Calculated properties

formula & space group & system & method & remark & calculated band gap E_g [eV] & measured \\
\hline
inverse spinel iron(II,III) oxide & - & at 10 GPa & HSE06 hybrid DFT & - & 0.0 & - \\
tetragonal Mg₂ScAg & P4mm, no. 99 & - & SCAN+rVV10 & - & 0.0 & - \\
monoclinic Ca₃Tl₃SeS₂Cl₃ & Cm, no. 8 & - & HSE06 hybrid DFT & - & 3.3 & - \\
rhombohedral LiMgH₃ & R3c, no. 161 & +1.5% [11-20]/[1-100] shear strain & M08-SO & - & 7.7 & - \\
rhombohedral WSTe & R3m, no. 160 & at 2 GPa & GW (G0W0 from PBE) & - & 0.8 & - \\
tetragonal BaMn₂BiAs & I4mm, no. 107 & - & PBEsol+DMFT & not the ground state & 0.0 & - \\
HfSn3SSe7 & P3m1 & -1.2% biaxial strain in the (0001) plane & DFT-LDA & - & 0.2 & - \\
monoclinic Y₂Se₃ (yttrium(III) selenide) & C2/m, no. 12 & ε_biax = -3% in the (001) plane & SCAN0 & - & 2.8 & - \\
orthorhombic Co₂PtNiAlSi & I2₁2₁2₁, no. 24 & - & HSE06 hybrid DFT & - & 0.0 & - \\
monoclinic Pb₄Zn₂S₃Se₃ & C2/m, no. 12 & - & HSE06 hybrid DFT & - & 0.4 & - \\
rhombohedral Cd₄PbS₄Se & R3m, no. 160 & keeping the Cd₄HgS₄Se lattice & r2SCAN0+SOC & - & 2.7 & - \\
monoclinic Ga₅P₂AsBi₂ & C2, no. 5 & - & PBE0 & - & 1.2 & - \\
rhombohedral InAl₄SbAs₄ & R3m, no. 160 & (11-20)-plane biaxial strain: +1%, cell clamped out of plane & rVV10 & - & 0.3 & - \\
cubic Cs₃SeO₄H & P-43m, no. 215 & - & revM06 & - & 4.3 & - \\
tetragonal Sr₂ScO₃Cl & P4/nmm, no. 129 & -3% axial strain in the [110] direction & r2SCANh & - & 5.3 & - \\
tetragonal Ca₃SbBrCl₂ & P4/mmm, no. 123 & - & MGGAC & - & 2.5 & - \\
PdAl2 & Fm-3m & - & HSE06 hybrid DFT & - & 0.0 & - \\
trigonal MgHgZn₂Te₄ & P3m1, no. 156 & - & r2SCAN meta-GGA & - & 0.9 & - \\
orthorhombic-II hafnium oxide & - & - & DFT-LDA & - & 3.2 & HfO2 (phase not stated): band gap = 5.8 eV (approximate value) \\
tetragonal Co₄Al₃Sn & P4/mmm, no. 123 & keeping the Co₄Al₃Ge lattice & HSE06 hybrid DFT & - & 0.0 & - \\
tetragonal AgCuAl₂Te₄ & I-4, no. 82 & ε_biax = +2% in the (100) plane & evGW0@r2SCAN & - & 2.0 & - \\
ilmenite-type zinc metagermanate & - & ε_biax = +1.2% in the (0001) plane & r2SCAN meta-GGA & - & 3.0 & - \\
triclinic AgGaTe₂ (silver gallium telluride) & P1, no. 1 & - & r2SCAN meta-GGA & - & 0.7 & AgGaTe2 (chalcopyrite, I-42d): band gap = 1.35 eV \\
Cu3AuZn4 & P4/mmm & - & HISS+SOC & - & 0.0 & - \\